r2SCAN gives rhombohedral V$_2$Ti$_4$ZrN$_7$ (R3m, rhombohedral) (+2% (0001) biaxial strain) a N(E) within ~0.4 eV of E$_F$ of 0.557 states/eV per atom.
PET-OMat-S (machine-learned potential) gives a sheet of InS (remark: without LO-TO splitting) an ω$_{max}$(Γ) of 274 cm⁻¹.
PET-OMat-S (machine-learned potential) predicts that monoclinic IrPt$_3$Si$_4$ (Cm, monoclinic) (uniaxial [001] strain of -1.5%) has a volume of 15.0 Å3/atom.
PET-OMat-S (machine-learned potential) gives a sheet of Bi$_2$Te$_2$S (+3.6% uniaxial strain along the shortest lattice vector, other dimensions fixed) a strain energy per atom of 7.402 meV atom⁻¹ and a 2D uniaxial stress σ (positive in tension) of 1.983 N/m.
WC predicts that Ta2NbSi6 (C222) (at 2.5 GPa) has an electronic density of states at the Fermi level N(E$_F$) of 0.348 states/eV per atom.
EAM (force field) gives orthorhombic AgCo$_3$ (Imm2, orthorhombic) (remark: without LO-TO splitting) an ω$_{max}$(Γ) of 286 cm⁻¹.
r2SCAN predicts that trigonal Ta$_5$ZrC$_6$ (P$\bar{3}$m1, trigonal) has a lattice parameter a of 3.181 angstrom, a c lattice constant of 15.60 angstrom, a crystal density of 12.98 g/cm^3 and a mean distance to the closest neighbouring atom of 2.238 angstrom.
PBEsol predicts that HfSn2SiO8 (Cmm2) has a volume of 11.1 Å3/atom.